At the RPBE//rev-vdW-DF2 level, cyclo[CH(SiH2)CHCHCHCH]* → Cp* + SiH2* (* = adsorbed) on Si-terminated tetragonal MoSi2(112) (remark: the surface itself rearranges; no saddle, as the path falls straight to the products) shows a maximum energy along the proposed reaction path, relative to the adsorbed reactant of 0.60 eV.
At the PBEsol on HSE06 geometries level, interstitial Nb in diamond cubic Si (space group Fd-3m) (charge 0, spin 1/2, about C3v symmetry, nucleus: Si with 4 Si at 2.35 to 2.36 Å, 6.09 Å from the atom with the most spin, mean of 6 alike) (remark: sensitive to the k-mesh; the isotropic part lacks core polarization) shows an isotropic HFCC of ²⁹Si of -6.01 MHz and an axial spin-dipolar term b of the ²⁹Si A-tensor (A∥ = a_iso + 2b) of -0.57 MHz.
According to PBEsol ΔSCF on r2SCAN+rVV10 geometries, a B atom (in BCl2; bonded to 2 Cl, and to O of the surface) of reacted BCl3 (split into BCl2 (on O) and Cl (on Si)) on dehydrated a-SiO2 (strained, exposed Si sites, 1.4 free OH nm⁻²) (surface coverage 0.69 nm⁻²) (remark: its lab check passed, but had no case like this; one small patch, and a learned potential made the glass; the surface is metastable, as it has a lower form; other products may be lower) has a B 1s binding energy (referenced to the vacuum level of the adsorbate-free surface, calibrated to one measured line) of 199.19 eV.
At the ωB97X-D3(BJ) level, gaseous PdCl2 (name: palladium dichloride) shows a ZPE of 0.053 eV.
According to PBEsol on r2SCAN geometries, an Ni atom dissolved interstitially in amorphous Ni50Zr50 (geometry-optimized from the largest cavities, site average) (remark: not checked against measurements; a learned potential made the glass; some hops end in hardly any well) has an E_sol(TS) of the lowest-barrier hop, ref. bulk Ni of 0.28 eV.
According to rev-vdW-DF2, cyclo[CH2CH2CH2CH2CHCH] adsorbed on Si-terminated C49-TiSi2(021) (axes a < c < b) (remark: this method missed its lab check on binding energies) has a harmonic ΔG_ads at 200 °C, 10 Pa of 0.18 eV, a harmonic ΔG_ads at 300 °C, 10 Pa of 0.46 eV and a harmonic ΔG_ads at 400 °C, 10 Pa of 0.74 eV.
According to ωB97M-V//ωB97X-D3(BJ), the gas-phase dissociative ionization e⁻ + GeCpCl3 → GeCpCl2 + Cl⁺ + 2 e⁻ (remark: not checked against measurements) has a 0 K thermochemical limit for the reaction of 16.93 eV.
At the transition-state theory on rev-vdW-DF2//r2SCAN+rVV10 level, tetrakis(dimethylamido)hafnium adsorbed on a full inhibitor layer of diethyl sulfide (bound by Et2S → C4H9S* + ½ H2; 2.7 per nm²), less one molecule per cell, on bare (111) face of copper (slab cell with a surface area of 1.48 nm²) (remark: not checked against measurements; with estimated vibrations) shows an Arrhenius activation energy for molecular desorption (250 °C) of 0.74 eV, a log10 of the rate coefficient for molecular desorption in s⁻¹ at 150 °C of 10.3 and a log10 of the rate coefficient for molecular desorption in s⁻¹ at 250 °C of 12.0.
At the LAK on r2SCAN geometries level, hexagonal SiC (4H, P6₃mc) with 1.3×10²¹ As atoms/cm³ occupying 2.78% of the C positions (periodic supercell, dopant charge state q = 0, h site next to 4 Si, undoped r2SCAN cell parameters, site point group 3m, SOC not included) (remark: the same calculation in HSE06 missed its lab check; another form is close in energy, and other methods may prefer it) shows an EF − EV of 3.035 eV, an optical effective mass of electrons m*_opt of 0.460 mₑ and a plasma energy Ep without background dielectric screening of 2.01 eV.
At the r2SCAN with spin–orbit coupling level, klockmannite CuSe (space group P63/mmc, hexagonal) (at the r2SCAN equilibrium geometry) shows an average Fermi velocity of 5.32 ×10⁵ m/s.
At the RPBE//rev-vdW-DF2 level, SiH2CH3(ads) → CH3(ads) + SiH2(ads) on mixed-terminated (Co/Si) CoSi(100) (remark: not checked against measurements) shows a surface reaction energy ΔE, each adsorbate in its own cell of 0.36 eV.
At the r2SCAN+rVV10 level, a 5-layer stack of BN in Ab Bc Ab Ba Cb stacking (bottom-up stacking notation, uppercase anions) (remark: not checked against measurements) shows a layer-layer binding energy per vdW interface of 21.48 meV/Å², a potential step (top vacuum minus bottom vacuum) of -125.3 mV and a vertical electric polarisation P_2D (upwards taken as positive) of -1.109 pC/m.
According to DFT-PBEsol, atomic O_ads on the (111) face of cubic Rh (space group Fm-3m, cubic) (unreconstructed vicinal (557) surface, close-packed A-type steps (square microfacet), terrace width 13.1 Å, one O per 8.0 Å of step edge, adsorbed mid-terrace and bonded to 1 terrace Rh) has a vertical distance above the unrelaxed terrace plane of 1.81 Å and a minimum O-Rh distance of 1.74 Å.
According to ωB97M-V//ωB97X-D3(BJ), the gas-phase dissociation Ru(CO)3(N2)⁺ → Ru(CO)3⁺ + N2 (remark: not checked against measurements; unsure, as CCSD(T) disagrees) has a fragmentation energy at 0 K of 0.95 eV.
According to B3LYP-D4/C-PCM with no outer waters, aqueous [Sn(C6H4O2)(OH)2]²⁻ (distorted seesaw, singlet, ligand bound by 2 phenolic O; ligand, in any protonation state: catecholate) has a highest harmonic vibrational frequency of 3793 1/cm.
At the r2SCAN+rVV10 level, one Sn atom on free-standing monolayer GaSe with one Se vacancy in the upper face (at the transition state for passing through) shows a z (mid-plane of the sheet = 0) of -0.88 Å, a QTAIM charge of Sn of 0.52 e, a Hirshfeld atomic spin moment, Sn of 0.00 μB, a M_tot of 0 μB, a minimum Sn–Se distance of 2.62 Å and a minimum Sn–Ga distance of 2.67 Å.
At the r2SCAN on r2SCAN+rVV10 geometries level, H:Si0.5Ge0.5(100)-(2×1) with both atoms of every dimer singly H-terminated (remark: one random arrangement of the alloy) shows an optical dielectric constant ε∞ at the center of a thin slab, perpendicular to the surface of 12.3.
According to PBE0-D3(BJ), the gas-phase reaction YCp3(thf) → YCp3 + THF (thf: tetrahydrofuran) has a d_reactant(Y-O), leaving ligand of 2.497 Å, a total Mayer-Wiberg bond order to the leaving ligand of 0.26, a k_rel (relaxed force constant) of the bond undergoing dissociation of 46 N/m, a Bader fragment charge of the leaving ligand before dissociation of 0.02 e and an electronic dissociation energy with fragments kept at their geometries in the reactant of 89 kJ/mol.
According to DFT-r2SCAN, a Zn atom (neighbours O at 1.91, 1.94, 1.97 and 2.08 Å; nearest metal Zn at 2.92 Å; 3.63 Å from the defect) at interstitial H (charge 0; as H on metal; nearest metals Zn at 1.8 Å, Zn at 1.9 Å, Zn at 2.9 Å, Zn at 2.9 Å and Ga at 3.2 Å) in In-Ga-Zn oxide (amorphous, 1:1:4 metal atomic ratio) (remark: a learned potential made the glass; this form is never the stable one in HSE06) has a local s spin magnetization inside the PAW sphere of -0.001 electrons, an atomic p spin population (PAW sphere) of 0.001 electrons and a net spin of d character in the atom's projector augmented-wave sphere of 0.009 electrons.
At the r2SCAN+rVV10 level, a 5-atom Mo cluster on hydroxylated monoclinic HfO2(-111), with 2.3 terminal OH and 2.3 bridging OH per nm² (remark: this method missed its lab check; reactions weren't searched for, so a lower one may exist) shows an energy of the surface-bond-breaking configuration relative to the lowest-energy intact configuration of -1.46 eV.
At the r2SCAN-D4//PBE0-D3(BJ) level, the gas-phase reaction Zn(C2H5)(dmap) → ZnH(C2H5) + CH3N(CH3)CH2C(CH3)O (dmap: 1-dimethylamino-2-propoxide) (remark: the same calculation in ωB97M-V missed its lab check on main-group barriers; the saddle lies below the separated products) shows an enthalpy of activation at 298 K for a single step of 129.2 kJ/mol.
According to HSE06 on r2SCAN+rVV10 geometries, zinc blende AlN with Ca on 12.5% of the cation sites and Ti on 12.5% of the cation sites (stress-free, one quasi-random Al36Ca6Ti6N48 cell) (remark: not checked against measurements) has a total energy difference with respect to the wurtzite phase of 62.9 meV per formula unit.
According to DD-RSH-CAM, Sb on Ge's site in alpha-GeSe (space group Pnma) has a closest antimony–selenium distance, charge state +1 of 2.61 Å, a Sb off-site displacement, q = +1 of 0.04 Å, a closest antimony–selenium distance, charge state -1 of 2.62 Å and a Sb off-site displacement, q = -1 of 0.92 Å.
At the RPBE on rescaled r2SCAN geometries level, a free-standing 0.63 nm thick (100) film of Mo (space group Im-3m) (4 atomic layers, with 10.1 F atoms/nm² adsorbed in an ordered layer on the top face) (remark: this method missed its lab check on elements' work functions) shows a mean work function φ (upper and lower surfaces) of 4.50 eV.